DFT results

Q: What does hybrid DFT (HSE06) give for the point defect Y$_{\mathrm{La}}$ in La$_2$Cu$_2$O$_5$ (space group Pbam) (1/8 substitution)?
A: The density of states within about 0.4 eV of the Fermi level is 0.177 states/eV per atom.

Task: estimate the N12 result for Y substituting for La (12-fold site) in MgLaSn2 (space group I-42m) (1 in 8) (remark: doubtful: it includes the strain energy of another functional's geometry).
Answer: substitution energy 0.26 eV

Task: estimate the DFT (r2SCAN) result for the neutral point defect Ti$_{\mathrm{i}}$ in Ti$_5$Mo$_3$N$_4$ (space group Pmm2) (24-atom supercell, elemental reference states) (remark: doubtful).
Answer: formation energy 4.56 eV

Q: What does r²SCAN-L give for Pt substituting for Au (site 4 of 4) in CaAu4Al8Si (space group P4mm) (1 in 8)?
A: The density of states within about 0.4 eV of the Fermi level is 0.294 states/eV per atom.

Task: estimate the HSEsol result for the (1 0 0) surface plane of Mg$_2$HgZnSe$_4$ (space group I$\bar{4}$2m) (14.8 Å thick layer).
Answer: theoretical smallest direct gap 2.109 eV

Task: estimate the r²SCAN+rVV10 result for the (0001) surface plane of Ti$_2$Ni$_2$Zn$_3$ (space group R$\bar{3}$m) (12.4 Å thick layer).
Answer: work function 4.45 eV

Task: estimate the DFT (PBEsol) result for Pd6CuAs (space group I4/mmm).
Answer: elastic constant C33 218.1 GPa, elastic constant C44 87.68 GPa, Poisson's ratio (Hill average) 0.382, longitudinal speed of sound in a polycrystal 4.734 km/s, transverse speed of sound in a polycrystal 2.069 km/s and elastic Debye temperature 287.5 K

Q: What does DFT (r2SCAN) give for TaV3Pd4 (space group I4mm)?
A: The formation energy is -0.23 eV per atom.

Task: estimate the DFT (r2SCAN) result for the (0 1 0) surface plane of Sc$_3$Mn$_2$PdGe$_3$ (space group Amm2) (16.9 Å thick layer) (remark: not the ground state).
Answer: net magnetic moment 0.89 μB per atom

Task: estimate the PBEsol+DMFT result for the neutral point defect V$_{\mathrm{Mg}}$ in MgRh$_2$Al (space group Fm$\bar{3}$m) (32 atoms per supercell).
Answer: largest lasting moment of a d shell in the paramagnet 0.049 μB and largest instantaneous moment of a d shell 1.104 μB

Task: estimate the DFT (PBEsol) result for a neutral Ni vacancy (next to 2 Fe, 8 Ni and 2 Pt) in FePt3Ni12 (space group I4/mmm) (32-atom cell).
Answer: density of states within about 0.4 eV of the Fermi level 1.358 states/eV per atom, spin polarisation near the Fermi level -46.73 %, net spin moment of the cell 22.49 μB and largest spin moment on one atom 2.978 μB

Task: estimate the DFT-LDA result for Mg2In3 (space group R-3m) (remark: doubtful: it includes the strain energy of another functional's geometry).
Answer: formation energy -0.07 eV per atom

Task: estimate the DFT (PBEsol) result for the neutral point defect Pd$_{\mathrm{Sc}}$ in LaScPd$_2$ (space group P4/mmm) (32-atom supercell, elemental reference states).
Answer: formation energy 0.95 eV

Q: What does MS0 give for the point defect Ag$_{\mathrm{Mg}}$ (8-fold site) in Mg$_4$Sc$_5$Au (space group P4/mmm) (1/16 substitution)?
A: The density of states within about 0.4 eV of the Fermi level is 0.822 states/eV per atom.

Q: What does hybrid DFT (HSE06) give for Ca$_4$H$_3$F$_5$ (space group P$\bar{4}$3m)?
A: The onset of strong absorption (10 per μm) is 6.771 eV, the reflectance at 589 nm is 4.771 %, the refractive index at 589 nm is 1.559, the extinction coefficient at 589 nm is 0.000, the refractive index at 193 nm is 1.949 and the extinction coefficient at 193 nm is 0.000.

Task: estimate the DFT-LDA result for CuGaAl (space group P4/nmm) (remark: doubtful: it includes the strain energy of another functional's geometry).
Answer: formation energy -0.16 eV per atom

Q: What does optB88-vdW give for the (0 0 1) surface plane of Ca$_2$W$_2$N$_5$ (space group C2/m) (11.4 Å thick layer)?
A: The density of states within about 0.2 eV of the Fermi level is 0.275 states/eV per atom.

Task: estimate the DFT-LDA result for the point defect Bi$_{\mathrm{Te}}$ (site 4 of 4) in HfSnS$_2$Te$_2$ (space group P3m1) (1/12 substitution).
Answer: density of states within about 0.4 eV of the Fermi level 0.362 states/eV per atom

Task: estimate the r²SCAN+D3(BJ) result for the point defect Ba$_{\mathrm{La}}$ in CsRbLa$_2$O$_4$ (space group P$\bar{6}$m2) (1/8 substitution) (remark: doubtful: it includes the strain energy of another functional's geometry).
Answer: substitution energy 4.41 eV

Task: estimate the optB86b-vdW result for Pt substituting for Cu in MgNi2Cu3 (space group C2/m) (1 in 18).
Answer: density of states within about 0.4 eV of the Fermi level 0.654 states/eV per atom

Q: What does DFT (r2SCAN) give for the (1 1 0) surface plane of Ti$_2$WNi (space group P4/mmm) (4.4 Å thick layer) (remark: doubtful)?
A: The density of states within about 0.2 eV of the Fermi level is 1.173 states/eV per atom.

Task: estimate the HISS result for MgCu$_4$Bi (space group F$\bar{4}$3m).
Answer: bulk modulus 87 GPa

Q: What does HSE12s give for the neutral point defect V$_{\mathrm{C}}$ in ZrTa$_2$AlC$_2$ (space group P6$_3$/mmc) (48 atoms per supercell) (remark: doubtful: the average over energy may be far from the value at the Fermi level itself, and can even change the other way)?
A: The density of states within about 0.4 eV of the Fermi level is 0.237 states/eV per atom.

Q: What does DFT (PBEsol) give for RbSbF$_3$Br (space group P$\bar{1}$)?
A: The formation energy is -2.22 eV per atom.